Calculated properties

Within HSE06+D3(BJ), a Se vacancy with added F near the interface of h-BN on monolayer WSe2 (z = 1.6 Å into the WSe₂ monolayer, with z = 0 at interface 1) (remark: one site in one model; shallow levels aren't counted; includes a wider rearrangement of the stack) is found to have a stable charge with the Fermi level at the VBM of monolayer WSe2 of 1 e and a stable charge with the Fermi level at the CBM of monolayer WSe2 of -1 e.
A C atom (in C3H9Si; bonded to 3 H and Si, and to Ti of the surface) of reacted SiMe3F (split into C3H9Si (on Si and Ti) and F (on Ti)) on clean C54-TiSi₂(001) slab (adsorption density 0.64 nm⁻²) was studied in RPBE ΔSCF on r2SCAN+rVV10 geometries (remark: its lab check passed, but had no case like this; the thin slab distorts; the surface is metastable, as it has a lower form; other products may be lower), where its core-level C 1s binding energy (from the Fermi level, calibrated to one measured line) equals 284.56 eV.
Within HSE06 on r2SCAN geometries, an O atom (neighbours Zn at 1.98 Å (which has 4 O), Zn at 2.04 Å (4 O), In at 2.18 Å (5 O), In at 2.26 Å (5 O); 2.41 Å from the defect) at an O vacancy (charge +2; the missing O was bonded to 2 In and 1 Zn; nearest metals Zn at 2.2 Å, In at 2.6 Å, In at 2.6 Å, Zn at 2.9 Å and In at 3.1 Å) in amorphous indium gallium zinc oxide with an atomic ratio of In:Ga:Zn = 3:1:2 (remark: such values missed their lab check; a learned potential made the glass; the sign means little, as η is near 1) is found to have a quadrupole coupling C_Q of ¹⁷O of 1.17 MHz and a field-gradient asymmetry η of 0.85.
CF₄ on the clean bixbyite Y₂O₃(111) surface (adsorbed without dissociation, 0.52/nm²) was studied in r2SCAN+rVV10, where its deformation energy of the surface equals 0.00 eV, its deformation energy of the adsorbate equals 0.01 eV, its interaction energy of the deformed adsorbate and surface equals -0.43 eV, its nonlocal dispersion term of the adsorption energy equals -0.21 eV, its zero-point energy change on adsorption equals 0.02 eV and its highest harmonic wavenumber of the adsorbate equals 1293 cm-1.